First-principles data

At the r²SCAN+rVV10 level, Rh_5 on the (101) face of α-cristobalite SiO2, single silanol number 4.9 OH/nm² (remark: this method missed its lab check; reactions weren't searched for, so a lower one may exist) shows a ΔE (surface-bond-breaking vs lowest-energy intact configuration) of -1.20 eV. At the r²SCAN+rVV10 level, Ti_4 cluster on monolayer MoS2 (remark: this method missed its lab check; reactions weren't searched for, so a lower one may exist) shows a ΔE (surface-bond-breaking vs lowest-energy intact configuration) of -4.01 eV. At the r²SCAN+rVV10 level, a 3-atom Co cluster on TiN(111), with a full layer of F in the places of the next N (remark: an idealized termination; this method missed its lab check; reactions weren't searched for, so a lower one may exist) shows a ΔE (surface-bond-breaking vs lowest-energy intact configuration) of -2.58 eV. According to r²SCAN+rVV10, cluster of 6 Mo atoms on Al(111) (remark: this method missed its lab check; reactions weren't searched for, so a lower one may exist) has a ΔE (surface-bond-breaking vs lowest-energy intact configuration) of -6.08 eV. At the r²SCAN+rVV10 level, Pd_6 on fully CH3-terminated Si(111) (one CH3 on each top Si atom) (remark: this method missed its lab check; reactions weren't searched for, so a lower one may exist) shows a ΔE (surface-bond-breaking vs lowest-energy intact configuration) of -0.97 eV. At the PBEsol level, a 6-atom titanium cluster on the bare (001) face of β-Mo2N (remark: the same calculation in r2SCAN+rVV10 missed its lab check; reactions weren't searched for, so a lower one may exist) shows a ΔE (surface-bond-breaking vs lowest-energy intact configuration) of -1.52 eV. At the r²SCAN+rVV10 level, Rh_3 cluster on monolayer MoTe2 (remark: this method missed its lab check; reactions weren't searched for, so a lower one may exist) shows a ΔE (surface-bond-breaking vs lowest-energy intact configuration) of -2.26 eV. According to r²SCAN+rVV10, a 6-atom W cluster on monolayer 1T-HfS2 (remark: this method missed its lab check; reactions weren't searched for, so a lower one may exist) has a ΔE (surface-bond-breaking vs lowest-energy intact configuration) of -1.66 eV. According to r²SCAN+rVV10, a 6-atom Co cluster on Ru(0001), with a quarter layer of O in hcp hollows (2×2) (remark: the slab's magnetism may be an artefact; this method missed its lab check; reactions weren't searched for, so a lower one may exist) has a ΔE (surface-bond-breaking vs lowest-energy intact configuration) of -1.65 eV. At the r²SCAN+rVV10 level, a cluster of 6 Ti atoms on the bare GaN(10-10) surface (remark: this method missed its lab check; reactions weren't searched for, so a lower one may exist) shows a ΔE (surface-bond-breaking vs lowest-energy intact configuration) of -5.23 eV. According to r²SCAN+rVV10, a cluster of 4 Rh atoms on the bare TiC(100) surface (remark: this method missed its lab check; reactions weren't searched for, so a lower one may exist) has a ΔE (surface-bond-breaking vs lowest-energy intact configuration) of -0.23 eV. According to PBEsol, a 2-atom Mo cluster on bare tetragonal W2N(001), of the β-Mo2N type (remark: the surface is metastable, as it has a lower form; the same calculation in r2SCAN+rVV10 missed its lab check; reactions weren't searched for, so a lower one may exist) has a ΔE (surface-bond-breaking vs lowest-energy intact configuration) of -2.33 eV.